BEEF-vdW run on thortveitite (Sc2Si2O7) in No. 12 finished: theoretical band gap = 4.29 eV
LDA run on Zr3S2Se4 in No. 146, +1% [0001] uniaxial strain finished: theoretical band gap = 0.43 eV